When the Zn_Ga–W_In complex in monoclinic InGaZnO4 (indium gallium zinc oxide) in P2/m, #10 (Ga and Zn ordered in rows, charge +1, spin 1/2, on the In site with 6 O at a mean 2.19 Å, about C1 symmetry, nucleus: Zn with 5 O at 1.96 to 2.25 Å, part of the defect, 3.68 Å from the atom with the most spin) is calculated with r²SCAN on HSE06 geometries, the C_Q(⁶⁷Zn) is 19.4 MHz and the spin-up minus spin-down electron count in the atom's Voronoi cell is 0.000 electrons.
When Ge-Ge bond oxidation by HO2⁻ in water (Ge cluster model GeH2(GeH3)-GeH3) (one-step oxidation at an etchant concentration of 1 mol/L, without further explicit waters) is calculated with B3LYP-D4/C-PCM (remark: this method missed its lab check; with so few waters the barrier may be far off; ωB97M-V's barriers for Ge and SiGe are far above those from measured etch rates), the rise in G at 25 °C evaluated between the same two points as the ωB97M-V barrier is 82.4 kJ/mol.
When the reaction 2 MoOCl4(g) + 21/2 SiH2Cl2(g) → MoSi2(s) + MoO2Cl2(g) + 3/2 SiCl4(g) + 7 SiHCl3(g) + 7 H2(g) is calculated with ωB97M(2) with measured sublimation enthalpies and rev-vdW-DF2's formation energy of the solid (remark: the same calculation in ωB97M-V missed its lab check), the reaction enthalpy at 298 K is -7.39 eV.
We ran HSE06 on r²SCAN geometries on an In atom (bonded to 6 O; 2.94 Å from the defect) at interstitial H (charge -1; as a hydroxyl; nearest metals In at 2.5 Å, In at 2.6 Å, In at 2.8 Å, In at 2.9 Å and In at 3.3 Å) in am-In2O3 (remark: such values missed their lab check, which had only other elements; a learned potential made the glass; it may ionize in a larger cell; metals trap two of the electrons, and in HSE06 such forms are almost never as stable as charge +1; the sign means little, as η is near 1) and found that its QCC C_Q for In-115 is 199 MHz.
We ran DFT (r2SCAN) on an O dangling bond (backed by one Si) with added F near the interface of SiO2 on the polar faces of 4H-SiC (3.3 Å into the amorphous SiO2 from interface 1, the Si face (0001) of 4H-SiC against SiO2) (remark: one site in one model; shallow levels aren't counted; a lower structure may be missing; the passivant doesn't stay bonded at the defect; the defect moves or rebonds away from this site; a charge that is stable in HSE06 wasn't tried in r2SCAN; its depth differs with its charge) and found that its q(E_F = E_VBM), 4H-SiC is -1 e and its thermodynamically stable charge state with the Fermi level at the 4H-SiC CBM is -2 e.
When an O atom (bonded to 1 In, 1 Ga and 1 Zn; 3.00 Å from the defect) at an O vacancy holding one H (charge +1; as H on metal; the missing O was bonded to 1 Ga and 3 Zn; nearest metals Zn at 1.8 Å, Zn at 1.8 Å, Zn at 2.7 Å, Zn at 2.9 Å and Ga at 2.9 Å) in In-Ga-Zn oxide (amorphous, 1:3:6 metal atomic ratio) is calculated with DFT (r2SCAN) (remark: not checked against measurements; a learned potential made the glass; includes a lasting rearrangement of the glass; without the cell's charged background, about 0.2 eV higher per unit of positive charge; with the core hole its sign may differ), the initial-state oxygen 1s core-electron binding energy minus its mean value in the film without defects is -0.23 eV and the O 1s binding energy shift without final-state effects, relative to the same atom in the absence of the defect is -0.14 eV.
We ran r²SCAN+rVV10//rev-vdW-DF2 on atomic oxygen on η2-CuAl(001) with Al/Cu termination, b < c < a axis convention (1.23 nm² surface supercell) (remark: not checked against measurements; the surface itself rearranges; at best metastable in rev-vdW-DF2; may be far too high, as forms that rebuild the surface were set aside) and found that its average formation energy per adsorbate at a coverage of 10.6 nm⁻², relative to gas-phase O2 is -3.96 eV.
When solute Ta atoms in hexagonal Os (osmium) in P63/mmc, #194 is calculated with optB86b-vdW on r²SCAN geometries (remark: the same calculation in r2SCAN missed its lab check on differences between solutes), the Q_vac (equilibrium, from the most stable site) is 6.25 eV.
When an extra Rh atom in borosilicate glass with four B to 15 Si (charge +1, mean over cells) is calculated with DFT (r2SCAN) (remark: the glass is a bond-switching model), the Bader charge on the rhodium (Rh) atom before migration is 0.76 e, the total magnetisation at the starting point of the migration path is 2 μB, the distance from Rh to its nearest atom at the start of migration is 2.30 angstrom and the strain energy of the glass in the initial state of migration is 0.51 eV.
We ran r²SCAN+rVV10 on the tetragonal (P42/nmc) phase of HfO2 doped with Tm on 12.5% of cation sites, with 3.12% of the O sites vacant for charge compensation (stress-free, Hf28Tm4O62 SQS supercell, one configuration) (remark: this method missed its lab check; the tetragonal cell is distorted, and is tetragonal only on average) and found that its E − E_Pca2_1 is -11.2 meV per formula unit.
We ran hybrid DFT (HSE06) on the Ca_Ga–Al_Ga complex in wurtzite gallium mononitride in P63mc, #186 (charge 0, spin 1/2, about C1 symmetry, nucleus: Ga with 4 N at 1.92 to 1.96 Å, 1.96 Å from the atom with the most spin) and found that its C_Q(⁶⁹Ga) is 21.6 MHz, its electric field gradient asymmetry parameter is 0.27, its spin-up minus spin-down electron count in the atom's Voronoi cell is -0.008 electrons, its net s-electron spin within the atom's projector augmented-wave sphere is -0.006 electrons, its local p-channel spin population (PAW-sphere projection) is -0.012 electrons and its atomic d spin population ρ_d (PAW sphere) is 0.008 electrons.
We ran DFT (r2SCAN) on an extra Li atom in amorphous W2C (relaxed from the largest voids, mean over sites) (remark: a learned potential made the glass) and found that its Q_B(Li), relaxed site is 0.82 e, its atoms-in-molecules (AIM) volume of Li at its stable site is 2.6 Å^3, its local moment on the Li atom at its resting site is 0 μB and its nearest-neighbor distance of Li in the relaxed structure is 2.00 angstrom.
When the aqueous cleavage of the Si-Si bond of SiF3-SiH2CH3 (a cluster model of carbon-doped silicon) by water (associative route in pure H₂O, 3 explicit waters in addition to the reactants) is calculated with PBE0-D3(BJ)/SMD//B3LYP-D4 (remark: this method missed its lab check), the Gibbs energy change ΔG for forming the prereaction complex from the separated reactants at 25 °C is 23.8 kJ/mol, the ΔG‡(TS1) vs. separated reactants (Si–O formation, 25 °C) is 26.8 kJ/mol, the relative Gibbs energy of intermediate 1 (adduct, 25 °C, separated reactants = 0) is 19.7 kJ/mol, the G(TS2) − ΣG(isolated reactants) for the Si–O bond-forming step at 25 °C is 52.8 kJ/mol, the ΔG(separated reactants → adduct Int2) at 25 °C is 47.4 kJ/mol and the Gibbs energy of the third transition state relative to the separated reactants (Si-Si breaks and H transfer, 25 °C) is 127.7 kJ/mol.
When Fe migration by the interstitial mechanism in Ti2AlN in P63/mmc is calculated with DFT (r2SCAN), the μ(Fe) in the lowest-energy state is 2.07 μB, the defect-induced volume change upon relaxation, lowest-energy state is 9.6 Å^3, the nearest iron-aluminum separation in the lowest-energy state is 2.20 angstrom and the nearest iron-titanium separation in the lowest-energy state is 2.55 angstrom.
We ran r²SCAN+rVV10 on the band of the O-H stretch of weakly hydrogen-bonded OH bonded to two Al (the higher in wavenumber of 2 such; one mode per cell) at the reacting site before the step O-SiMe3* + Al2Me6 → O-Al2Me5* + SiMe4 (earlier: SiMe3(NMe2) binds at O-H and loses NMe2 as HNMe2) on hydroxylated α-Al2O3(0001) (15.3 bridging OH/nm²) (1.4 nm² supercell) and found that its mean length of the bonds involved in the stretch is 0.955 angstrom, its longitudinal Cartesian force constant between the bonded atoms is 51.3 eV/Å² and its d(H···C) is 2.22 angstrom.
We ran DFT (r2SCAN) on near-interface Al vacancy in Al2O3/Al0.25Ga0.75N(0001) (6.0 Å into the Al0.25Ga0.75N from interface 1, the Ga face, (0001), of Al0.25Ga0.75N against Al2O3, at a site bonded to 4 N, Fermi level at the VBM of Al0.25Ga0.75N, against fcc Al) (remark: one site in one model; the defect moves or rebonds away from this site; not checked against measurements) and found that its ΔE_f, charge state +4 is 8.72 eV, its ΔE_f, charge state +3 is 8.37 eV and its ΔE_f, charge state +2 is 8.90 eV.
When an O atom (bonded to 3 Ga; 3.70 Å from the defect) at an O vacancy (charge 0; the missing O was bonded to 3 Ga; nearest metals Ga at 1.4 Å, Ga at 1.8 Å, Ga at 2.2 Å, Ga at 2.8 Å and Ga at 3.0 Å) in am-Ga2O3 is calculated with HSE06 on r²SCAN geometries (remark: such values missed their lab check; a learned potential made the glass; the sign means little, as η is near 1), the C_Q(¹⁷O) is -4.67 MHz.
When the etch step (*N)2(*NH)SiF + H2O(g) → (*N)(*NH)SiF(OH) + *NH (H2O breaking the Si-N back bond (to *N)) on amorphous Si3N4 with surface concentrations [F] = 4.3 nm⁻² and [NH] = 4.3 nm⁻² (cleavage of the 1.84 Å bond of the Si initially coordinated by F at 1.59 Å and N at 1.69, 1.80 and 1.84 Å, cell area 1.16 nm²) is calculated with transition-state theory on rev-vdW-DF2//r²SCAN+rVV10 (remark: r2SCAN+rVV10 missed its lab check on barriers; its edge-sharing tetrahedra may be unusually reactive; one patch of a glass that a learned potential made; one site of one small amorphous model; the surface is metastable, as it has a lower form), the log10 reaction rate (s⁻¹ per free site, from gas, 1 Torr, 25 °C) is -11.3, the log10 reaction rate (s⁻¹ per free site, from gas, 1 Torr, 250 °C) is -5.8, the log10 reaction rate (s⁻¹ per free site, from gas, 1 Torr, 600 °C) is -2.7, the log10 of the rate constant in s⁻¹ for passage from the adsorbed state through the TS at 25 °C is -9.6, the log10 of the rate constant in s⁻¹ for passage from the adsorbed state through the TS at 250 °C is -0.3 and the log10 of the rate constant in s⁻¹ for passage from the adsorbed state through the TS at 600 °C is 4.6.
We ran harmonic transition-state theory on r²SCAN+rVV10//rev-vdW-DF2 on Ru(acac)2(CO)2* -> Ru(acac)2(CO)* + CO* on Ru(10-15), H precoverage 8.9 per nm² (1.69 nm² cell, acac: acetylacetonate) (remark: the same calculation in rev-vdW-DF2 missed its lab check on clean surfaces' barriers; any barrier to entering the layer is left out; may be too fast, as any rise to the separated fragments isn't counted) and found that its log10 of the reactive sticking coefficient at 300 °C, neglecting site blocking by the layer is 0.0.
We ran r²SCAN on r²SCAN+rVV10 geometries on a surface Si atom (bonded to 4 Si, and to Cu of the adsorbate; 1.2 Å below the adsorbate-free surface's top heavy atom) beside the adsorbed product of the step Si-H* + Cu(hfac)2 → Si-Cu(hfac)* + Hhfac on silicon (100) surface in the 2×1 reconstruction with one hydrogen atom bonded to each dimer atom (surface coverage 0.85 nm⁻²) (remark: the product may have lower forms) and found that its ground-state QTAIM charge of Si is -0.11 e and its Bader charge on Si in the core-hole state, including the charge of the hole is -1.34 e.
When a Zn atom (bonded to 4 O; 3.27 Å from the defect) at an O vacancy (charge 0; the missing O was bonded to 3 In and 1 Zn; nearest metals In at 1.9 Å, Zn at 2.3 Å, In at 2.4 Å, In at 2.5 Å and Zn at 2.8 Å) in In-Ga-Zn oxide (amorphous, 2:1:3 metal atomic ratio) is calculated with HSE06 on r²SCAN geometries (remark: such values missed their lab check; a learned potential made the glass; it may ionize in a larger cell; the sign means little, as η is near 1), the QCC C_Q for Zn-67 is 24.9 MHz.
We ran r²SCAN+rVV10//rev-vdW-DF2 on the reaction Cu(P(CH3)3)(Cp)* → Cu(Cp)* + P(CH3)3* on Al-terminated θ-CuAl2(001) precovered with 6.0 C2H5 per nm² (1.83 nm² surface supercell) (remark: the same calculation in rev-vdW-DF2 missed its lab check on clean surfaces' barriers; the surface itself rearranges; the layer rearranges into a higher form than its reference, and a lower one may exist; the search may have missed a lower arrangement of the layer; getting through the layer probably has a higher barrier; it binds differently on the clean surface) and found that its transition-state energy relative to that on the clean surface, both referenced to the gas phase is 2.45 eV.
We ran r²SCAN ΔSCF on r²SCAN+rVV10 geometries on a C atom (in a molecule with no bond to the surface; bonded to 3 H and C; one of 3 alike) of intact adsorbed AsEt3 on α-cristobalite SiO2(101) with 4.9 single silanols per nm² (coverage 0.61 per nm²) (remark: not checked against measurements) and found that its core-level C 1s binding-energy shift (relative to C bonded to 3 H and C in gaseous AsEt3) is -0.32 eV, its initial-state part of the C 1s shift (relative to C bonded to 3 H and C in gaseous AsEt3) is 0.38 eV and its final-state (screening) part of the C 1s shift (relative to C bonded to 3 H and C in gaseous AsEt3) is -0.70 eV.
We ran PBEsol on r²SCAN geometries on Ge diffusion via vacancies in hexagonal VN (vanadium(III) nitride) in P-6m2, #187 (substitutional on the N site, paired with a N vacancy, chemical potentials limited by the elemental phases or spontaneous vacancy formation, competing compounds neglected) (remark: the same calculation in r2SCAN missed its lab check; a structure wasn't relaxed in its final electronic state; diffusion in real samples may be far faster) and found that its activation energy for diffusion including vacancy formation in the vanadium-rich limit is 4.31 eV and its activation energy for diffusion including vacancy formation in the nitrogen-rich limit is 7.06 eV.
We ran CCSD(T)//ωB97X-D3(BJ) on the gas-phase dissociative ionization e⁻ + InH(NMe2)2 → In(NMe2)2⁺ + H + 2 e⁻ (remark: not checked against measurements; a ground state's spin is unsure) and found that its 0 K thermochemical limit for the reaction is 9.35 eV.
We ran ωB97M-V//ωB97X-D3(BJ) on the cation fragmentation YCl2(NiPr2)⁺ → YCl2 + rearranged NiPr2⁺ in vacuo (remark: not checked against measurements) and found that its dissociation energy (T = 0 K) is 1.05 eV.
We ran RPBE//rev-vdW-DF2 on the reaction Al(CH3)2Cl* → Al(CH3)2* + Cl* on Co(0001) (remark: it probably has a faster way to split; only an estimate, as no saddle converged; a reactant or product has no intact minimum; further bonds break past the saddle) and found that its apparent activation energy relative to the gas-phase reactant is 0.84 eV.
When the vapor-phase oxidative addition (OA) step Pt(CH2CHCH2)2 + H2O → PtH(CH2CHCH2)2(OH) is calculated with transition-state theory with Eckart tunneling on ωB97M-V//ωB97X-D3(BJ) (remark: this method missed its lab check on rates; part of the path wasn't followed, so the barrier may be higher; may be far slower at low pressure), the log10 P_rxn (per collision, T = 100 °C, high-pressure limit) is -31.5, the log10 P_rxn (per collision, T = 200 °C, high-pressure limit) is -25.6, the log10 P_rxn (per collision, T = 300 °C, high-pressure limit) is -21.7 and the log10 P_rxn (per collision, T = 400 °C, high-pressure limit) is -19.0.
When a Ga atom (bonded to 4 O at 1.83 to 1.86 Å) in gallium zinc oxide (amorphous, 5 Ga per 1 Zn) (non-defective cell, melt-quench realization 8) is calculated with LAK on r²SCAN geometries (remark: such values missed their lab check; a learned potential made the glass), the quadrupole interaction constant C_Q of the ⁷¹Ga nucleus is 10.0 MHz.
We ran DFT (r2SCAN) on an O atom (bonded to 1 In and 2 Ga; 3.35 Å from the defect) at an O vacancy (charge 0; the missing O was bonded to 2 In and 1 Ga; nearest metals Ga at 1.7 Å, In at 1.9 Å, In at 2.4 Å, In at 3.0 Å and Ga at 3.1 Å) in indium gallium oxide (amorphous, 2 In per 1 Ga) (remark: not checked against measurements; a learned potential made the glass; with the core hole its sign may differ) and found that its initial-state oxygen 1s core-electron binding energy minus its mean value in the film without defects is 0.40 eV and its O 1s binding energy shift without final-state effects, relative to the same atom in the absence of the defect is -0.25 eV.
When ZrCp(NMe2)3 adsorbed on Si0.5Ge0.5(100), with OH on each dimer's Si and H on its Ge, on alternate sides of the row (molecular adsorbate, areal density 0.82 nm⁻²) is calculated with r²SCAN+rVV10 (remark: one random arrangement of the alloy; at best metastable, as a reacted form is lower in r2SCAN+rVV10), the Bader net charge on the adsorbed molecule or its fragments is -0.03 e and the adsorption-induced vacuum level shift is -0.63 eV.
When the reaction SiH3N(CH3)2* → N(CH3)2* + SiH3* on Si-terminated MnP-type RhSi(011) (axes b < a < c) precovered with 10.1 F per nm² (1.58 nm² cell) is calculated with optB88-vdW//rev-vdW-DF2 (remark: the same calculation in rev-vdW-DF2 missed its lab check on clean surfaces' barriers; the layer has a lower arrangement that the search missed; the barrier may be far too high, as the path may not begin at the reactant's lowest pose; the surface itself rearranges; counts from the reactant's rearranged layer; the top may be too high, as its layer is in a higher form than the reactant's; may include a further rebuilding of the surface; only an estimate, as no saddle converged; it binds differently on the clean surface; further bonds break past the saddle), the transition-state energy relative to that on the clean surface, both referenced to the gas phase is 0.32 eV.